Simulation summary

[transition-state theory on r²SCAN+rVV10] clean Ru(0001), TiCl4 adsorbed on a full inhibitor layer of bis(dimethylamino)dimethylsilane (bound by SiMe2(NMe2)2 → SiC6H17N2* + ½ H2; 1.9 per nm²), supercell area of 1.57 nm² (remark: not checked against measurements; it binds more strongly between the inhibitors; the adsorbed precursor is ionized, so this holds only at about one per cell; with estimated vibrations): Ea(molecular desorption, 250 °C) in the Arrhenius rate law = 0.89 eV, log10 of the prefactor of molecular desorption in s⁻¹ at 250 °C = 16.2, log10 of the molecular desorption rate constant in s⁻¹ at 150 °C = 5.5, log10 of the molecular desorption rate constant in s⁻¹ at 250 °C = 7.6, log10 of the molecular desorption rate constant in s⁻¹ at 350 °C = 9.0
[transition-state theory on r²SCAN+rVV10] clean Cu(110), HfCl4 adsorbed, supercell area of 1.08 nm²: Ea(molecular desorption, 250 °C) in the Arrhenius rate law = 2.46 eV, log10 of the prefactor of molecular desorption in s⁻¹ at 250 °C = 17.4, log10 of the molecular desorption rate constant in s⁻¹ at 150 °C = -12.0, log10 of the molecular desorption rate constant in s⁻¹ at 250 °C = -6.3, log10 of the molecular desorption rate constant in s⁻¹ at 350 °C = -2.5, log10 of the molecular desorption rate constant in s⁻¹ at 450 °C = 0.2